DFT results

Q: What does GFN1-xTB (tight binding) give for Ge$_{2}$SiC (R3m)?
A: The density of states within about 0.4 eV of the Fermi level is 0.164 states/eV per atom.

Q: What does r²SCAN+SOC give for the (100) face of Ga$_{2}$HfY$_{2}$ (P4/mbm) (10.9 Å thick film) (remark: doubtful: it includes the strain energy of another functional's geometry)?
A: The surface energy is 1.72 J/m2.

Q: What does r2SCAN give for the Rh$_{Nb}$ defect in CuAu-type IrNb (with 25% rhodium)?
A: The lattice constant a is 2.808 Å, the lattice constant c is 3.869 Å, the mean distance from the doped site to its 12 nearest neighbours is 2.784 Å and the change in volume per atom is -3.670 %.

Task: estimate the Stillinger-Weber (force field) result for Hg3STe2 (Imm2).
Answer: volume 30.5 Å³/atom

Task: estimate the HSEsol result for the Bi$_{Fe}$ defect in L12 Fe$_{3}$Ge (with 4.17% bismuth).
Answer: density of states within about 0.4 eV of the Fermi level 0.290 states/eV per atom, spin polarisation near the Fermi level -16.38 %, net spin moment of the cell 66.33 μB and largest spin moment on one atom 3.088 μB

Q: What does PBEsol+SOC give for the (010) face of OsPuB$_{4}$ (Cmmm) (9.4 Å thick film) (remark: not the ground state)?
A: The work function is 3.22 eV.

Q: What does AM05 give for In$_{2}$AuPt$_{11}$Sc$_{2}$ (I4/mmm) (remark: doubtful: it includes the strain energy of another functional's geometry)?
A: The energy of formation is -0.68 eV/atom.

Task: estimate the r2SCAN result for the Sn$_{Al}$ defect (7-fold site) in Al$_{3}$Cu$_{2}$Sr (Cmcm) (1/12 substitution).
Answer: substitution energy 0.29 eV